First-principles data

We ran HSE06, with r²SCAN's spin-orbit correction on GeSeS [I212121] (wavelength: 980, thickness: 1500, diameter: 30, bias: 3, gap: HSE06, bands: hse06) and found that its computed bandgap of the photodiode absorber is 2.68 eV.
When AuAsS [Pca21] is calculated with HSE06, with r²SCAN's spin-orbit correction, the computed bandgap of the photodiode absorber is 0.83 eV.
When Cu2ZnSiTeS3 [Cm] is calculated with HSE06, with r²SCAN's spin-orbit correction, the computed bandgap of the photodiode absorber is 1.85 eV.
When Zn3TeSe2 [Cc] (wavelength: 580, thickness: 500, diameter: 5, bias: 0, gap: G0W0, bands: semilocal) is calculated with G0W0@r²SCAN, with r²SCAN's spin-orbit correction, the computed bandgap of the photodiode absorber is 2.25 eV.
When δ-SrSiO3 is calculated with HSE06, with r²SCAN's spin-orbit correction, the computed bandgap of the photodiode absorber is 6.19 eV.
We ran HSE06, with r²SCAN's spin-orbit correction on Mg2CdO3 [Immm] (wavelength: 193, thickness: 1200, diameter: 40, bias: 3, gap: HSE06, bands: semilocal) and found that its computed bandgap of the photodiode absorber is 3.28 eV.
We ran HSE06, with r²SCAN's spin-orbit correction and a shift set by hand on beta-NaFeO2-type ZnGeN2 (wavelength: 355, thickness: 2000, diameter: 50, bias: 3, gap: HSE06, bands: semilocal, shift: 0.12) (remark: with an input set by hand) and found that its computed bandgap of the photodiode absorber is 3.40 eV.
When Ba2Sc2(B2O5)(BO3)2 [C2/c] is calculated with HSE06, with r²SCAN's spin-orbit correction, the computed bandgap of the photodiode absorber is 5.32 eV.